| Formula | System | Functional | Remark | s contribution to the local spin moment in the PAW sphere [electrons] | Atomic p spin population (PAW sphere) [electrons] | net spin of d character in the atom's projector augmented-wave sphere [electrons] |
|---|---|---|---|---|---|---|
| amorphous InGaZnO4 of low density (5.53 g/cm³) | Ga atom (neighbours O at 1.82, 1.82 and 1.87 Å; nearest metal In at 2.97 Å; 1.96 Å from the defect) with the most spin in its sphere at an O vacancy (charge +1; the missing O was bonded to 2 In and 1 Ga; nearest metals In at 2.0 Å, Ga at 2.0 Å, In at 2.7 Å, Ga at 2.9 Å and Zn at 3.3 Å) | HSE06 on r²SCAN geometries | a learned potential made the glass; this form is never the stable one in HSE06 | 0.048 | 0.079 | 0.014 |